PBE+D3(BJ) predicts that I<sub>S</sub> in Ga<sub>4</sub>SSe<sub>2</sub>Te [P3m1] (sublattice concentration 1/4) (remark: doubtful) has a cell spin magnetic moment of 0.111 μB and a largest local magnetic moment (spin contribution) of 0.005 μB.
r2SCAN gives P<sub>O</sub> (site 3 of 4) in BaO<sub>6</sub>SrTi<sub>2</sub> [Cm] (16.7% P-doped) (remark: doubtful) a cell spin magnetic moment of 1 μB.
PBEsol gives Pb<sub>Al</sub> in AlGa<sub>3</sub>N<sub>4</sub> [Pm] (sublattice concentration 1/4) a cell spin magnetic moment of 0.925 μB and a largest local magnetic moment (spin contribution) of 0.140 μB.
PBE predicts that Ga substituting for Zn in wurtzite ZnTe [P63mc] (under +1% of biaxial strain in the (0001) plane, 5.56% Ga) (remark: doubtful) has a cell spin magnetic moment of 0.248 μB and a largest local magnetic moment (spin contribution) of 0.044 μB.
PBEsol predicts that B<sub>Be</sub> in AsBeNa [P6<sub>3</sub>/mmc] (sublattice concentration 1/8) (remark: doubtful: the moment doesn't fit the electron count, so bands are partly filled on this k-mesh) has a cell spin magnetic moment of 0.556 μB and a largest local magnetic moment (spin contribution) of 0.114 μB.
PBEsol predicts that V<sub>Al</sub><sup>×</sup> (site 3 of 3) in AlGaSb<sub>2</sub> [P3m1] (36-atom simulation cell) (remark: doubtful) has a cell spin magnetic moment of 1 μB.
WC gives Pb<sub>Li</sub> (site 2 of 2) in Li<sub>2</sub>O<sub>6</sub>TeZr [R3] (25% Pb-doped) (remark: doubtful) a cell spin magnetic moment of 0.139 μB and a largest local magnetic moment (spin contribution) of 0.018 μB.
PBE gives V<sub>N</sub><sup>×</sup> in AsIn<sub>3</sub>NP [Imm2] (30-atom simulation cell) (remark: doubtful) a cell spin magnetic moment of 0.051 μB and a largest local magnetic moment (spin contribution) of 0.006 μB.